Simulation summary

## Hg1 S6 Te2 Zn7 in P3m1, +3% (0001) biaxial strain, out-of-plane dimension fixed
TPSSh results
theoretical E_gap: 0.83 eV

## In5As4Sb in R3m
HSEsol results
theoretical E_gap: 0.00 eV

## Ag2 Au1 Cl6 Na3 in C2/m
RS-DDH results
theoretical E_gap: 6.20 eV

## Au1 Bi2 K5 in R3̄m
TPSSh results
theoretical E_gap: 0.83 eV